DFT results

aqueous-phase oxidation by peroxyacetic acid of the Si-Si bond in silicon modeled as a SiF3-Si(OH)3 cluster, stepwise oxidation mechanism, 3 additional explicit waters, etchant concentration 1 mol/L by ωB97M-V/SMD//B3LYP-D4 (remark: this method missed its lab check) => electronic energy change on forming the reactant complex from the isolated reactants -53.5 kJ/mol, electronic energy of TS1 (Si–O bond formation and H transfer) relative to the separated reactants -34.4 kJ/mol, electronic energy of the adduct intermediate relative to the separated reactants -56.8 kJ/mol, second-TS electronic energy referenced to the separated reactants, Si-O forms, Si-Si breaks, O-O breaks and H transfer -32.4 kJ/mol, product complex (PC) electronic energy relative to infinitely separated reactants -645.1 kJ/mol
amorphous phase of In-Ga-Zn-O with 1:2:1 cation stoichiometry, O atom (bonded to 2 Ga and 1 Zn; 3.51 Å from the defect) at interstitial H (charge +1; as a hydroxyl; nearest metals Ga at 2.4 Å, Zn at 2.6 Å, Ga at 2.7 Å, Ga at 3.3 Å and In at 3.4 Å) by DFT-r2SCAN (remark: such values missed their lab check; a learned potential made the glass) => ¹⁷O quadrupolar coupling constant C_Q 4.58 MHz, EFG tensor asymmetry 0.54
organosilicate glass (SiCOH) with CH3/Si = 1 (Si22C22O33H66 model), reaction Si-CH3 + HBr → Si-Br + CH4 of one molecule with one Si-CH3 bond, at one 1.84 Å bond picked as typical, with the attacked Si bonded to O at 1.62, O at 1.63, O at 1.63 and C at 1.84 Å, and the leaving C to 3 H and 1 Si at angles of 111°, 111° and 111° to the bond, with the molecule beside it, before it reacts by r²SCAN+rVV10 (remark: the glass is a bond-switching model) => partial charge of the attacked silicon from Bader analysis 3.16 e, leaving C Bader charge -0.75 e, Bader charge q of the Br from the incoming molecule -0.27 e, net atomic charge of the transferred H from Bader analysis 0.26 e
tetragonal (P42/nmc) Hf0.5Zr0.5O2:Sc,F with Sc at a cation-site fraction of 3.12% and F at an anion-site fraction of 1.56%, no applied stress, one SQS realization with cell contents Zr16Hf15ScO63F by r²SCAN+rVV10 => effective coordination number around Sc 6.1, mean bond distance of Sc to its bonded neighbours 2.126 Å, effective coordination number around Hf 6.6, mean bond distance of Hf to its bonded neighbours 2.140 Å, effective coordination number around Zr 6.7, mean bond distance of Zr to its bonded neighbours 2.154 Å
bare AlN(10-10), O atom (bonded to C; one of 2 alike) of intact adsorbed W(CO)6, coverage 1.08 per nm² by r²SCAN+rVV10 (remark: at best metastable, as a reacted form is lower; a bond of the surface opens) => length of the O–C bond 1.14 Å, perpendicular height above the outermost heavy atom of the adsorbate-free substrate 5.3 Å
C2 adsorbate on the CoAl(110) slab with mixed Al–Co termination and a pre-existing I adlayer of 3.3 atoms/nm², surface cell area 0.91 nm² by r²SCAN+rVV10//rev-vdW-DF2 (remark: the same calculation in rev-vdW-DF2 missed its lab check on clean surfaces; the program warned about an electronic state; the slab's lower magnetic state isn't used) => E_ads − E_ads(clean surface), positive if weaker -0.20 eV
CCC* dissociation into C2* and C* on the Co/Si-terminated CoSi2(110) surface by rev-vdW-DF2 (remark: this method missed its lab check) => forward barrier Ea,fwd, referenced to the adsorbed reactant 1.83 eV
baddeleyite (ZrO2), complex of Al at the Zr position and a missing O atom, charge 0, spin 1/2, on the O site with 3 Zr at a mean 2.09 Å, about C1 symmetry, nucleus: Al with 5 O at 1.84 to 2.02 Å, part of the defect, 4.39 Å from the atom with the most spin by PBEsol on HSE06 geometries (remark: the isotropic part lacks core polarization) => a_iso(²⁷Al) 36.3 MHz, b(²⁷Al) = (A∥ − A_iso)/2 2.15 MHz
amorphous phase of In-Ga-Zn-O with 2:1:3 cation stoichiometry, mean spectrum of 8 random O atoms, undefected host, quenched structure no. 4, broadening width 1 eV, energies corrected to reproduce the experimental peak in ZnO by LAK with a full core hole on r²SCAN geometries (remark: such values missed their lab check; a learned potential made the glass) => rising-edge energy at 0.25 Mb in the O K-edge absorption spectrum 531.59 eV, centre of gravity of the oxygen K-edge X-ray absorption spectrum over 528–548 eV 538.33 eV, energy position of peak 1 of 2 in the O K-edge X-ray absorption near-edge structure 533.2 eV, photon energy of O K-edge absorption peak 2 of 2 537.3 eV
pristine TiN (100) facet, C atom (in C4H10N; bonded to N and 3 C) of the adsorbed product of the step SiH2(NHtBu)2 → SiH2(NHtBu)* + NHtBu*, adsorption density 0.86 nm⁻² by PBEsol ΔSCF on r²SCAN+rVV10 geometries (remark: not checked against measurements; the program warned about the relaxation's electronic state; the product may have lower forms; the hole is probably overscreened in this small cell) => core-level C 1s binding-energy shift (relative to C bonded to N and 3 C in gaseous SiH2(NHtBu)2, after adding the adsorbate-free surface's work function) -1.67 eV
rutile SnO2 (space group P42/mnm), Ga on Sn's site next to In on Sn's site, charge -1, spin 1/2, about Cs symmetry, nucleus: Ga with 6 O at 1.91 to 2.13 Å, part of the defect, 2.13 Å from the atom with the most spin by DD-PBE0 on HSE06 geometries => e²qQ/h for ⁶⁹Ga -8.92 MHz, ∫(ρ↑ − ρ↓) dV over the atom's Voronoi cell -0.007 electrons
amorphous ternary oxide containing indium and gallium in a mole ratio of 1 to 5, H atom (of a hydroxyl; nearest O at 0.972 and 2.09 Å; its O has Ga at 1.89 Å (which has 4 O), Ga at 1.91 Å (5 O)) at interstitial H (charge -1; as a hydroxyl; nearest metals Ga at 2.5 Å, Ga at 2.6 Å, Ga at 2.8 Å, Ga at 3.0 Å and Ga at 3.2 Å) by LAK on r²SCAN geometries (remark: such values missed their lab check, which had only other elements; a learned potential made the glass; metals trap two of the electrons, and in HSE06 such forms are almost never as stable as charge +1; includes a lasting rearrangement of the glass) => ²H quadrupole coupling C_Q (eQV_zz/h) 0.271 MHz, EFG tensor asymmetry 0.09
clean Ta(110) single-crystal surface, ordered monolayer of the amine C4H11N (R-NH2 → RNH2*, R = butyl), 4.35 × 10¹⁴ molecules/cm², 1 per cell by rev-vdW-DF2 (remark: this kind of calculation missed its lab check; such changes were mostly too negative) => ΔΦ -2.76 eV
Mo(321) (stepped surface) with Sc on one top-plane Mo site by r²SCAN+rVV10 on rescaled rev-vdW-DF2 geometries (remark: the same calculation in rev-vdW-DF2 missed its lab check on pure metals) => Sc_Mo defect formation energy with chemical potentials from solid Sc and solid Mo -1.35 eV, ΔE_seg (this site minus the equivalent site at 4.0 Å depth) -1.28 eV
GaN, Ta at an interstitial site, N↑ − N↓ equivalent to 1 μB at q = +4 and 0 μB at q = +3, higher-lying local minimum at q = +4 by DFT-HSE06 (remark: the same atoms are lower as another defect; an unsure charge correction; such values missed their lab check) => Franck–Condon shift dFC in charge state +4, from the geometry of charge state +3 0.70 eV, Huang-Rhys parameter for charge state +4, from the relaxed geometry of charge state +3 22, effective phonon energy ħΩ in charge state +4, along the +4/+3 configuration coordinate 28 meV, Franck–Condon shift dFC in charge state +3, from the geometry of charge state +4 0.76 eV, Huang-Rhys parameter for charge state +3, from the relaxed geometry of charge state +4 23, effective phonon energy ħΩ in charge state +3, along the +4/+3 configuration coordinate 28 meV
RhSi (space group Pnma, orthorhombic), freestanding [001]-oriented nanowire, 0.84 nm in diameter,, 26 atoms per unit cell, composition Rh13Si13, T = 300 K, transport along the wire axis by PBEsol + non-self-consistent spin-orbit coupling on rescaled r²SCAN geometries (remark: not checked against measurements; partly reconstructed from the ideal cut) => ballistic conductance 3.65 G₀, ballistic Landauer conductance per cross-sectional area G/A 0.512 ×10¹⁵ S/m², bulk-normalized ballistic conductance per area 2.17, fraction of bulk conductivity at the same constant scattering time 1.61